Simulation summary

r2SCAN gives the (201) face of tetragonal Nb2Mn (P42/mnm) a work function of 3.85 eV.

r2SCAN predicts that the (100) face of G-phase MnAl12 has a work function of 4.02 eV.

r2SCAN predicts that the (401) face of monoclinic W2Ga2Al2Si (C2/m) has a work function of 4.40 eV.

r2SCAN predicts that the (201) surface of Zr2Co2In (P4/mbm) has a work function of 4.00 eV.

r2SCAN gives the (10-10) face of trigonal Ti5FeSb6 (P-3m1) a work function of 4.64 eV.

r2SCAN predicts that the (10-12) face of hexagonal manganese monogermanide (MnGe) (P63/mmc) has a work function of 4.85 eV.

r2SCAN predicts that the (013) face of orthorhombic TcNi2B2 (Pmmn) (no spin) has a work function of 5.03 eV.

r2SCAN predicts that the (0001) face of rhombohedral TaNb8Ge (R-3m) has a work function of 4.31 eV.